Computed values

Calculations on Ni3O4 [Cmmm] with DFT (r2SCAN) yield a density of states within about 0.2 eV of the Fermi level of 0.787 states/eV per atom. Calculations on TiMnFe4 [F-43m] (+3.38% shear strain between [001] and [110]) with DFT (PBEsol) yield a density of states within about 0.2 eV of the Fermi level of 0.855 states/eV per atom, a spin polarisation near the Fermi level of 16.06 %, a largest spin moment on one atom of 3.183 μB, an energy relative to the unstrained cell of 4.809 meV/atom and a shear stress of 3.781 GPa.